Computed values

When MgZr3Fe8 (R3m, rhombohedral) is calculated with r2SCAN, the nearest-neighbour Fe–Fe distance is 2.48 Å, the minimum zirconium–iron bond distance d_min is 2.89 Å and the minimum magnesium–iron bond distance d_min is 2.90 Å.
When Ca3Au4Ga7 (C2/m) is calculated with r2SCAN, the mean atoms-in-molecules (AIM) charge on Ca is 1.41 e, the mean atoms-in-molecules (AIM) charge on Au is -1.24 e and the mean atoms-in-molecules (AIM) charge on Ga is 0.10 e.
When CsRbAgBi (Ama2, orthorhombic) is calculated with r²SCAN+rVV10 shifted to the HSE06 gap, the calculated energy difference ΔE (absorption onset minus band gap) is 0.51 eV, the energy at which direct absorption first reaches 10 per micrometre is 2.13 eV, the absorption coefficient at 589 nm from direct transitions is 8.6 per μm and the photovoltaic efficiency limit of a 0.5 μm film from direct optical transitions is 18.9 %.
When Lu2WO6 (P2_12_12_1, orthorhombic) is calculated with r2SCAN, the O 2p PDOS per atom integrated over occupied states is 4.9 and the occupied O 2p band center relative to the valence band maximum is -2.21 eV.
We ran r²SCAN shifted to the HSE06 gap + SOC on Ba4Bi2O (I4/mmm) and found that its n(E ⊥ c) at 589 nm is 3.25 and its refractive index nc at 589 nm is 3.56.
We ran r2SCAN on Na2HoYS4 (P2/m, monoclinic) and found that its energy offset between the first and second valence bands is 0.00 eV.
When ZrNF (P2_1/c, monoclinic) is calculated with r2SCAN, the Zr 4d PDOS per atom integrated over occupied states is 1.9, the occupied Zr 4d band center relative to the valence band maximum is -3.45 eV, the N 2p PDOS per atom integrated over occupied states is 4.1, the occupied N 2p band center relative to the valence band maximum is -2.37 eV, the F 2p PDOS per atom integrated over occupied states is 5.6 and the occupied F 2p band center relative to the valence band maximum is -5.85 eV.
When Au2ZnAl (Cm, monoclinic) is calculated with r2SCAN, the ħω_p is 7.18 eV, the Fermi velocity vF (rms) is 12.4 ×10⁵ m/s, the bulk resistivity × electron mean free path is 12.3 ×10⁻¹⁶ Ω m², the smallest intraband plasma frequency is 5.74 eV, the maximum plasma frequency is 8.16 eV and the resistivity × MFP along the best axis is 9.55 ×10⁻¹⁶ Ω m².
When AcCrUO6 (P-31c) is calculated with r²SCAN+U, the Bader volume averaged over Cr sites is 7.8 Å^3, the Bader volume averaged over Ac sites is 22.9 Å^3, the Bader volume averaged over U sites is 14.3 Å^3 and the Bader volume averaged over O sites is 15.1 Å^3.
We ran r2SCAN on LaYIr2Ga2 (P-3m1, trigonal) and found that its lightness (L*) is 80, its a* is -3, its CIELAB b* is 4 and its C* is 6.
When Rb4Ac3PuS8 (R-3m, rhombohedral) is calculated with r²SCAN+rVV10, the in-plane (ab) electron effective mass is 8.7 m_0.
When Mn3Ru (Cmcm, orthorhombic) is calculated with r2SCAN, the nearest-neighbour Mn–Mn distance is 2.58 Å and the minimum manganese–ruthenium bond distance d_min is 2.61 Å.
When Cs3MoF6 (I4/mmm, tetragonal) is calculated with r²SCAN+U shifted to the HSE06 gap, the energy at which direct absorption first reaches 1 per micrometre is 5.37 eV, the calculated energy difference ΔE (absorption onset minus band gap) is 2.36 eV, the energy at which direct absorption first reaches 10 per micrometre is 7.99 eV, the absorption coefficient at 589 nm from direct transitions is 0.00 per μm and the photovoltaic efficiency limit of a 0.5 μm film from direct optical transitions is 0.0 %.
We ran r2SCAN on Sr2YF8 (P-1, triclinic) and found that its K/μ is 2.02, its P-wave velocity VP is 4.61 km/s, its shear-wave speed cs is 2.52 km/s, its average sound velocity is 2.81 km/s, its Debye characteristic temperature is 349 K and its minimum phonon thermal conductivity is 0.94 W/mK.
We ran r2SCAN on BaYPt2P2 (P-3m1, trigonal) and found that its bulk modulus B0 is 106 GPa.
When LaCu4P3 (P4/nmm, tetragonal) is calculated with r2SCAN, the reflectivity (450 nm) is 53 %, the reflectivity (550 nm) is 51 %, the reflectivity (633 nm) is 48 % and the reflectivity (650 nm) is 48 %.
When YSbSe3 (R-3, rhombohedral) is calculated with r²SCAN + SOC, the valence-band spin splitting is 0.00 meV, the spin-splitting parameter α of the valence band is 0.00 eV Å, the SOC-induced conduction-band spin splitting is 0.00 meV and the coefficient α of the linear-in-k spin splitting in the conduction band is 0.00 eV Å.
We ran r²SCAN+U+rVV10 on Rb3NaMn2Br9 (P-3m1) and found that its density of states at the Fermi level is 0.13 per eV per atom.
When TiVMo (P3m1) is calculated with r2SCAN (remark: metallic, and in good metals electrons carry most of the heat), the K/μ is 2.82, the P-wave velocity VP is 5.93 km/s, the shear-wave speed cs is 2.91 km/s, the average sound velocity is 3.27 km/s, the Debye characteristic temperature is 393 K and the minimum phonon thermal conductivity is 1.1 W/mK.
When LiHf2S4 (C2/m, monoclinic) is calculated with r2SCAN, the formation energy from the elements is -1.77 eV per atom.
When Sr2NiRhGe2 (Ibam) is calculated with r²SCAN+rVV10, the λ_dip (reflectance) is 480 nm and the reflectivity at the dip wavelength is 34 %.
We ran r²SCAN+rVV10 shifted to the HSE06 gap on RbGaHfBr6 (P-31c) and found that its n(E ⊥ c) at 589 nm is 2.09 and its refractive index nc at 589 nm is 1.92.
In the lab, Bi2Se3 (tetradymite, R-3m) shows a band gap of 0.27 eV (298 K). We ran GW (G0W0@r²SCAN) on orthorhombic Bi2Se3 (Pnma, orthorhombic) and found that its calculated E_gap is 1.57 eV.
We ran r2SCAN on Sc3GaN (Cmcm, orthorhombic) and found that its minimum scandium–nitrogen bond distance d_min is 2.23 Å and its minimum scandium–gallium bond distance d_min is 2.87 Å.
We ran r2SCAN on Hf3IrC (Cmcm, orthorhombic) and found that its Bader volume averaged over Hf sites is 14.0 Å^3, its Bader volume averaged over Ir sites is 27.7 Å^3 and its Bader volume averaged over C sites is 14.1 Å^3.
We ran r2SCAN on Ca2Pt4Ga3Al (P-4m2) and found that its width of the hyperbolic region is 0.00 eV and its average interband ε₂ between 800 and 2500 nm is 51.
We ran r²SCAN + SOC on Lu2Ta2O7Cl2 (C2/m) and found that its valence-band spin splitting is 0.00 meV, its spin-splitting parameter α of the valence band is 0.00 eV Å, its SOC-induced conduction-band spin splitting is 0.00 meV and its coefficient α of the linear-in-k spin splitting in the conduction band is 0.00 eV Å.
We ran r²SCAN shifted to the HSE06 gap on BaRhF5 (C2/c, monoclinic) and found that its refractive index in the long-wavelength limit is 1.60, its optical permittivity ε_opt is 2.55, its optical constant n at 589 nm is 1.63, its Δn (long-wavelength limit) is 0.106, its Δn at 589 nm is 0.165 and its Abbe number Vd is 17.
When Ba3AcMn2O8 (Amm2, orthorhombic) is calculated with r²SCAN+U, the Ac 5f PDOS per atom integrated over occupied states is 0.4, the EF-referenced center of mass of the occupied Ac 5f partial DOS is -3.25 eV, the O 2p PDOS per atom integrated over occupied states is 5.1 and the EF-referenced center of mass of the occupied O 2p partial DOS is -2.94 eV.
We ran r2SCAN on CuMnOSe (P4/nmm) and found that its V/N is 17.2 Å³/atom.
We ran r2SCAN on Sc3RuSi3 (Pnma, orthorhombic) and found that its 3d-projected local density of states at the Fermi level per eV per scandium atom is 0.56, its 4d-projected local density of states at the Fermi level per eV per ruthenium atom is 0.60 and its 3p-projected local density of states at the Fermi level per eV per silicon atom is 0.18.
When Ca2Pt3AuGe4 (P-4m2, tetragonal) is calculated with r2SCAN, the worst-axis resistivity scaling figure of merit ρ0 × λ is 53.8 ×10⁻¹⁶ Ω m².